melt-quenched amorphous InGaZnO4 (quench rate 270 K/ps), Zn atom (with a share of the trapped electrons; neighbours O at 2.13, 2.15, 2.17 and 2.18 Å; nearest metal In at 2.64 Å; 2.59 Å from the defect) at interstitial H (charge -1; as a hydroxyl; nearest metals Ga at 2.5 Å, Ga at 2.6 Å, Zn at 2.6 Å, Ga at 2.8 Å and Zn at 2.9 Å); r²SCAN (remark: not checked against measurements; a learned potential made the glass; it may ionize in a larger cell; metals trap two of the electrons, and in HSE06 such forms are almost never as stable as charge +1; without the cell's charged background, about 0.2 eV higher per unit of positive charge; with the core hole its sign may differ); initial-state Zn 1s core-level binding energy shift relative to the Zn average in the defect-free film: 0.82 eV; defect-induced initial-state shift in the Zn 1s binding energy of the same atom: 0.43 eV